Within SCAN, monoclinic ordered Ba₀.₅Sr₀.₅Ga₄ [C2/m] (+1% uniaxial strain along [100]) is found to have a near-Fermi-level density of states (DOS, window half-width ≈ 0.2 eV) of 0.239 states/eV per atom.